First-principles data

| compound | case | functional | remark | result |
|---|---|---|---|---|
| C6H6* → c-[CCHCHCHCHCH]* + H* step on the Ir(111) slab | - | rev-vdW-DF2 | this method missed its lab check | forward barrier Ea,fwd, referenced to the adsorbed reactant 1.20 eV; ETS − E(gas-phase reactant) -1.09 eV |
| Si–H bond cleavage in SiH* to form Si* and H* on Si-terminated PtSi(011) (axis convention b < a < c) | - | r2SCAN+rVV10//rev-vdW-DF2 | the same calculation in rev-vdW-DF2 missed its lab check | forward barrier Ea,fwd, referenced to the adsorbed reactant 0.49 eV |
| scission of surface-bound CCHCCHCO into surface-bound CHCCHC and CO on Co(0001) | - | rev-vdW-DF2 | this method missed its lab check | forward barrier Ea,fwd, referenced to the adsorbed reactant 0.58 eV |
| decomposition step of surface-bound cyclic C(CH2)CHCHCHCHCH to cyclic C(CH)CHCHCHCHCH plus adsorbed H on Mo(110) | - | optB88-vdW//rev-vdW-DF2 | the same calculation in rev-vdW-DF2 missed its lab check | forward barrier Ea,fwd, referenced to the adsorbed reactant 0.86 eV |
| scission of surface-bound CCHCHCHCO into surface-bound CHCHCHC and CO on Rh(211) | - | RPBE//rev-vdW-DF2 | - | forward barrier Ea,fwd, referenced to the adsorbed reactant 0.36 eV |
| SiH3Cl(a) → SiH3(a) + Cl(a) on NiSi(111)-Ni/Si | - | optB88-vdW//rev-vdW-DF2 | the same calculation in rev-vdW-DF2 missed its lab check; a lower path, on which other bonds change too, may exist | forward barrier Ea,fwd, referenced to the adsorbed reactant 0.55 eV; ETS − E(gas-phase reactant) 0.14 eV |
| reaction (EtCp)* → cyclo[C(CHCH3)CHCHCHCH]* + H* on Ni-terminated δ-Ni2Si(100) (axes b < a < c) | - | rev-vdW-DF2 | this method missed its lab check | forward barrier Ea,fwd, referenced to the adsorbed reactant 0.55 eV |
| the reaction Ni(acac)2* → Ni(CH3C(O)CHC(CH2)O)(acac)* + H* on Ni(111) | acac: acetylacetonate | RPBE//rev-vdW-DF2 | the reactant is unbound in this method, so this means little | forward barrier Ea,fwd, referenced to the adsorbed reactant 0.43 eV |
| reaction acac* → CH3C(O)CHC(CH2)O* + H* on Si-terminated CoSi2(111) | acac: acetylacetonate | r2SCAN+rVV10//rev-vdW-DF2 | the same calculation in rev-vdW-DF2 missed its lab check | forward barrier Ea,fwd, referenced to the adsorbed reactant 0.61 eV |
| scission of surface-bound RuCl(CO)3 into surface-bound RuCl(CO)2 and CO on Ru(0001) | - | optB88-vdW//rev-vdW-DF2 | the same calculation in rev-vdW-DF2 missed its lab check; an earlier saddle may be higher | forward barrier Ea,fwd, referenced to the adsorbed reactant 0.50 eV |
| AlBrI2* ⟶ AlBrI* + I* at the Al-terminated (110) facet of γ-phase TiAl | - | RPBE//rev-vdW-DF2 | the saddle is mainly another motion than the bond's breaking | forward barrier Ea,fwd, referenced to the adsorbed reactant 0.03 eV; ETS − E(gas-phase reactant) -1.28 eV |
| splitting of Ti(C6H6)(NH2)* into Ti(C6H6)* + NH2* on the mixed nitrogen/titanium-terminated TiN(100) surface | - | optB88-vdW//rev-vdW-DF2 | the same calculation in rev-vdW-DF2 missed its lab check | forward barrier Ea,fwd, referenced to the adsorbed reactant 1.49 eV |
| MoO2(NH2)Br2(ad) → MoO2(NH)Br2(ad) + H(ad) on β-Mo2N(001) (Mo/N-terminated) | - | RPBE//rev-vdW-DF2 | - | forward barrier Ea,fwd, referenced to the adsorbed reactant 1.67 eV |
| reaction AlH3(N(CH3)3)* → AlH2(N(CH3)3)* + H* on Al/Sc-terminated Al3Sc(111) precovered with 10.3 Sc per nm² | 1.16 nm² surface supercell | rev-vdW-DF2 | this method missed its lab check on clean surfaces' barriers; it may split as it lands; the saddle has no imaginary mode on a rigid slab | forward barrier Ea,fwd, referenced to the adsorbed reactant 0.10 eV |
| surface reaction CCHCHCHC_ads → CHCHCHC_ads + C_ads at the Si-terminated (110) surface of Mo3Si | - | RPBE//rev-vdW-DF2 | the barrier may be too low, as DFT didn't follow the whole path | forward barrier Ea,fwd, referenced to the adsorbed reactant 1.49 eV |
| CH3C(CH2)CH3(a) → CH3C(CH2)CH2(a) + H(a) on NiAl(110)-Al/Ni | - | RPBE//rev-vdW-DF2 | the reactant is unbound in this method, so this means little | forward barrier Ea,fwd, referenced to the adsorbed reactant 1.16 eV |
| IrH(PF3)2(a) → Ir(PF3)2(a) + H(a) on IrAl(110)-Al/Ir | - | RPBE//rev-vdW-DF2 | - | forward barrier Ea,fwd, referenced to the adsorbed reactant 0.16 eV |
| SiI3N(CH3)2* → SiI2N(CH3)2* + I* on the Si-terminated (10-11) surface of hexagonal MoSi2 | - | optB88-vdW//rev-vdW-DF2 | the same calculation in rev-vdW-DF2 missed its lab check; the surface itself rearranges | forward barrier Ea,fwd, referenced to the adsorbed reactant 0.26 eV; ETS − E(gas-phase reactant) -0.74 eV |
| SiHCl2* → SiHCl* + Cl* on the Si-terminated TaSi2(10-12) surface | - | RPBE//rev-vdW-DF2 | - | forward barrier Ea,fwd, referenced to the adsorbed reactant 0.29 eV |
| surface reaction SiCl3F* → SiCl3* + F* on the Si-terminated IrSi(011) surface (axes b < a < c) | - | r2SCAN+rVV10//rev-vdW-DF2 | the same calculation in rev-vdW-DF2 missed its lab check; the path may rise further; only an estimate, as no saddle converged; further bonds break past the saddle | forward barrier Ea,fwd, referenced to the adsorbed reactant 0.84 eV; ETS − E(gas-phase reactant) 0.33 eV |
| the reaction Ta(NH2)I* → Ta(NH)I* + H* on N-terminated ε-TaN(10-11) | - | rev-vdW-DF2 | this method missed its lab check | forward barrier Ea,fwd, referenced to the adsorbed reactant 0.87 eV |
| transfer of CH3 from adsorbed Al(CH3) to the Al/Co-terminated CoAl(110) surface, leaving Al* | - | RPBE//rev-vdW-DF2 | - | forward barrier Ea,fwd, referenced to the adsorbed reactant 1.66 eV |
| cleavage of adsorbed cyclo[CH(SiI)CHCHCHCH] into adsorbed cyclopentadienyl and adsorbed SiI on the mixed Co/Si-terminated CoSi(100) surface | - | RPBE//rev-vdW-DF2 | - | forward barrier Ea,fwd, referenced to the adsorbed reactant 0.70 eV |
| the reaction CHC(CF)O* → CHC(C)O* + F* on Cu(111) | - | optB88-vdW//rev-vdW-DF2 | the same calculation in rev-vdW-DF2 missed its lab check | forward barrier Ea,fwd, referenced to the adsorbed reactant 0.89 eV |
| reaction Si3H8* → SiH3SiH2* + SiH3* on Si-terminated C54-TiSi2(111) precovered with 10.3 Cl per nm² | 1.36 nm² surface supercell | RPBE//rev-vdW-DF2 | the surface itself rearranges; the layer rearranges into a lower form than its reference; an adsorbed state may be short-lived; it may split as it lands; the layer has a lower arrangement that the search missed; the saddle has no imaginary mode on a rigid slab; counts from the reactant's rearranged layer; the top may be too high, as its layer is in a higher form than the reactant's; may include a further rebuilding of the surface; the reactant is unbound in this method, so this means little | forward barrier Ea,fwd, referenced to the adsorbed reactant 3.41 eV |
| the reaction AlH3(N(CH3)3)* → AlH3* + N(CH3)3* on Al-terminated θ-CuAl2(001) precovered with 1.1 acac per nm² | 1.83 nm² cell, acac: acetylacetonate | optB88-vdW//rev-vdW-DF2 | the same calculation in rev-vdW-DF2 missed its lab check on clean surfaces' barriers; only an estimate, as no saddle converged | forward barrier Ea,fwd, referenced to the adsorbed reactant 1.00 eV; ETS − E(gas-phase reactant) -0.67 eV |
| PH2(a) → PH(a) + H(a) on RhAl(110)-Al/Rh | - | r2SCAN+rVV10//rev-vdW-DF2 | the same calculation in rev-vdW-DF2 missed its lab check | forward barrier Ea,fwd, referenced to the adsorbed reactant 0.47 eV |
| C2H4* → CH2CH* + H* on the Al-terminated Al3Ti(110) surface | - | RPBE//rev-vdW-DF2 | the reactant is unbound in this method, so this means little | forward barrier Ea,fwd, referenced to the adsorbed reactant 0.84 eV |